Simulation summary

Within optB88-vdW, ScN in P63/mmc (-1.5% biaxial strain in the (0001) plane) is found to have a hole mass (harmonic mean over directions) of 0.339 m_e, an energy relative to the unstrained cell of 6.869 meV/atom and a mean in-plane stress, positive in tension of -5.647 GPa.
AlNbO6Pb2 in P4/mmm, No. 123 was studied in DFT (PBE), where its hole mass (harmonic mean over directions) equals 0.478 m_e.